Formula & Symmetry & Case & Theory & Result \\
\hline
nickel tungstate (NiWO4) & P2_1/c & (010) slab, 4.7 Å thick layer & GGA-PBEsol & surface energy 0.6 J/m² \\
YbPt2B & P6222 & - & HSE & density of states within about 0.4 eV of the Fermi level 0.755 states/eV per atom \\
Cd4ZnSe2Te3 & R3m & - & r²SCAN & volume 31 Å³ per atom \\
In7GaAs5Sb3 & R3m & neutral In-on-As antisite (site 2 of 5), 48-atom cell, from the pure elements & SevenNet-l3i5 (machine-learned potential) & formation energy 1.3 eV \\